| Formula | Space group | Functional | Mean atomic volume [A^3/atom] |
|---|---|---|---|
| Rb8Mo3O16As | P-1 | r2SCAN+U | 20.3 |
| AlLaSr2O5 | C2 | r2SCAN0 | 14.0 |